Simulation summary

HSE06 gives tetragonal Mo-Pt-Ni compound Mo2PtNi (I4/mmm, #139) a mean density of states in a window of roughly ±0.2 eV centred on EF of 0.641 states/eV per atom and a mean magnitude of the group velocity on the Fermi surface of 4.127 10⁵ m/s.

PBEsol predicts that orthorhombic La-Pd-Ir-Ga compound La2PdIrGa4 (Amm2, #38) has a mean density of states in a window of roughly ±0.2 eV centred on EF of 0.700 states/eV per atom, a G_VRH of 19.64 GPa, a Young's modulus (Voigt–Reuss–Hill average) of 54.12 GPa, a polycrystalline Poisson's ratio ν (Hill average) of 0.378, an isotropic aggregate VP of 3.325 km s⁻¹ and a transverse elastic wave velocity in the polycrystal of 1.474 km s⁻¹.